DFT results

H-decorated Ti_Si near the (001) Si–Si₄O₅N₂ interface (distance from interface 1 into the Si: 3.1 Å) was studied in r2SCAN meta-GGA (remark: one site in one model; not checked against measurements), where its E(products) − E(reactants) for passivation by atom exchange with molecular H₂, with εF at silicon midgap equals 0.25 eV. An yttrium–zirconium defect pair (YHf–ZrHf) in polar orthorhombic hafnia (space group Pca2₁) (charge +1, spin 1, about C1 symmetry, nucleus: Hf with 7 O at 2.05 to 2.21 Å, 4.2 Å from the atom with the most spin) was studied in HSE06 hybrid DFT (remark: the electron may be partly the host's own; the isotropic part lacks core polarization), where its A_iso(¹⁷⁷Hf) equals -11.2 MHz and its ¹⁷⁷Hf dipolar HFC A_dip (A∥ = A_iso + 2A_dip) equals 0.36 MHz.